Simulation summary

Cd3 Ir1 Ta4 (Pmmm) | r2SCAN+rVV10 | average DOS within approximately ±0.2 eV of the Fermi level: 0.472 states/eV per atom
RaHg2P2 (P-3m1) | DFT-r2SCAN | average DOS within approximately ±0.2 eV of the Fermi level: 0.060 states/eV per atom